| Formula | Case | Method | Remark | Isotropic In-115 hyperfine coupling constant of the atom with the largest spin density, charge state +1 [MHz] |
|---|---|---|---|---|
| missing O atom near the interface of amorphous Al₂O₃ with amorphous In₃GaZn₂O₈ | 2.6 Å from interface 1 in a-In₃GaZn₂O₈, coordinated by 3 In and 1 Zn | HSE06 hybrid DFT | one site in one model; this method missed its lab check | 5044.4 |